Al₂GeY₂ (space group #63)
functional: r2SCAN
C_abs/V of a small sphere in water (400–700 nm): 13 μm²/μm³
C_abs/V of a small sphere in water (700–1350 nm): 6.9 μm²/μm³

Pd3Zn3Si (space group R-3m)
functional: r2SCAN
C_abs/V of a small sphere in water (400–700 nm): 33 μm²/μm³
C_abs/V of a small sphere in water (700–1350 nm): 3.3 μm²/μm³